Calculated properties

compound  system  method  remark  result
molecular O2 interstitial defect in low-density a-InGaZnO4 (5.53 g/cc)  at the edge of a void, where it stays an S = 1 O2 molecule at net charge 0, one O with no metal neighbor and the other attached to Zn at 2.38 Å  HSE06  a learned potential made the glass; not checked against measurements, and a related check on crystals missed; one site in one model  effective U parameter (correlation energy) 0.39 eV
Si vacancy near the interface of SiO2 on the polar faces of 4H-SiC (model 4)  3.8 Å from the SiO2/4H-SiC(000-1) interface (C face, interface 2), on the SiC side, site bonded to 4 C  r²SCAN  one site in one model; the same calculation in HSE06 missed its lab check  effective correlation energy U_eff at charge state -2 0.47 eV; effective correlation energy U_eff at charge state -3 0.48 eV